First-principles data

silicon (Si), interstitial Ti, charge +2, spin 1, about C3v symmetry, nucleus: Ti with 10 Si at 2.48 to 2.81 Å, part of the defect and with the most spin; DD-PBE0 on HSE06 geometries; net spin on the atom (in its Voronoi cell) 1.136 electrons